compound  case  functional  remark  lower end of the estimated range of log10 of the TiN(100) versus SiO2 uptake-rate ratio at 250 °C  lower end of the estimated range of log10 of the TiN(100) versus SiO2 uptake-rate ratio at 350 °C  upper limit of lg(R_TiN(100)/R_SiO2) at T = 250 °C  upper limit of lg(R_TiN(100)/R_SiO2) at T = 350 °C
adsorbate-free TiN(100) paired with non-crystalline SiO2 bearing 4.1 OH per square nanometre  initial uptake of (1-ethyl-1,4-cyclohexadiene)(ethylbenzene)ruthenium after the inhibitor 3-hexyne (100 Pa; a layer with a one-molecule gap in each cell wherever it stays), P_prec = 10 Pa  transition-state theory on optB88-vdW//r2SCAN+rVV10 (no better than guessing on published processes)  r2SCAN+rVV10 missed its lab check on sticking probabilities; first steps on ideal surfaces, not a film's selectivity; one patch of a glass that a learned potential made; the limits are for a further step that takes 1 s or no time; the reference surface relaxed to a lower form; the slab has a lower form; this approach missed its lab check on selectivity; uptake on SiO2 is rough; uptake on TiN(100) is rough  -15.1  -13.5  -10.6  -7.7